Simulation summary

formula	symmetry	theory	bulk modulus B_0 [GPa]	experimental value
Al2NiRu	P4/mmm, #123	PBEsol	192	-
rock salt TiN	Fm-3m, #225	r2SCAN+rVV10	302	bulk modulus 277 GPa
AlIn3AsSb3	R3m	PET-OMat-S (machine-learned potential)	42	-
Cs3P2Br7Cl2	Cm, #8	SevenNet-0 (machine-learned potential)	8	-
PbSnSSe	R3m	MACE-MPA-0 (machine-learned potential)	45	-
ZnGeAsP	I212121	PBEsol	76	-
gamma-CuBr	F-43m, #216	r2SCAN+D4	52	bulk modulus 38.7 GPa
ScGa2Al3N6	Cm	PET-MAD-S 1.6 (machine-learned potential)	187	-
MoW3Se4Te3S	Pm, #6	PET-OMat-S+D3(BJ) (machine-learned potential)	54	-
In2PSb	R3m, #160	SevenNet-l3i5 (machine-learned potential)	43	-
VNbTa10	C2/m, #12	PET-OMAD-S (machine-learned potential)	173	-
NiCoGeSi	P21, #4	SevenNet-l3i5 (machine-learned potential)	178	-
AgLiS	F-43m	PBE	53	-
YInScAlN4	P2/m	PET-OMat-S+D3(BJ) (machine-learned potential)	187	-
AuGaAl	R-3m	PET-MAD-S 1.6 (machine-learned potential)	96	-
Ca3SiO	Pm-3m, #221	PBE	60	-
ScLuY2O6	R3, #146	PBE	147	-
MoTiP2	Imm2, #44	PBEsol	192	-
Ga2AlLi3S6	C2, #5	PBE+D3(BJ)	28	-
HgCdTe2	Cm, #8	r2SCAN	40	-
Sn8AuNi	C222, #21	LDA	70	-
AlGa2InO6	R3, #146	LDA	218	-
Ni2PtCoSi4	P21/m, #11	MACE-MPA-0 (machine-learned potential)	173	-
GaAl2AsSb2	Imm2	PBEsol	58	-
Si3Ge5	P-43m, #215	PBE	71	-
Pb2Sn2P2BrCl	P2/m, #10	PET-OMAD-S (machine-learned potential)	43	-
ZnPtZr4	C2/m, #12	MACE-MPA-0 (machine-learned potential)	131	-
HfGeO4	P2/c, #13	PBE	170	HfGeO4 (I41/a): bulk modulus 242 GPa
LaY3O4I4	I4mm	MACE-MPA-0+D3(BJ) (machine-learned potential)	31	-
Al3Th	P63/mmc, #194	PBEsol	91	-
BaSrTiSnO6	F-43m	rigid-ion Morse (force field)	160	-
Al2GaInO6	Cm, #8	SevenNet-l3i5 (machine-learned potential)	151	-